formula	space group	method	density [g/cm³]	average nearest-neighbor distance ⟨d_NN⟩ [Å]	unit-cell parameter a [Å]	c-axis lattice parameter [Å]	average distance from the Zn site to its 9 nearest neighbors [Å]
LaZn4Ag2	#139	DFT (r2SCAN)	8.092	2.666	6.830	5.421	2.824